First-principles data

| compound | symmetry | system | method | near-Fermi-level density of states (DOS, window half-width ≈ 0.2 eV) [states/eV per atom] |
|---|---|---|---|---|
| CaCu4Zn4 | I4/m | (100) slab, 8.2 Å film | vdW-DF-cx | 0.329 |
| IrPt3 | P4/nmm | (100) slab, 4.1 Å film | HSE | 1.220 |
| CaRuCoSi2 | I-4m2 | (100) slab, 10.0 Å film | r²SCAN | 0.572 |
| LaAg2Zn2 | - | (100) surface slab, about 8 Å thick (on the ordered crystal's own axes) | HISS | 0.446 |
| Zr4ZnGaC2 | P-6m2 | (11-20) slab, 6.6 Å film | r2SCAN+SOC | 0.682 |
| Sr (strontium) | Im-3m | (111) slab, 13.5 Å film | r²SCAN | 1.541 |
| ScNi2Sb | P6_3/mmc | - | r2SCAN+rVV10 | 0.638 |
| Hf5Bi4 | I4/m | (001) slab, 7.6 Å film | GGA-PBEsol | 0.926 |